DFT results

orthorhombic TaNbWMo (Cmm2), neutral missing Nb atom, vs. pure elements, 36 atoms/cell | PET-OMat-S (machine-learned potential) | E_f 3.52 eV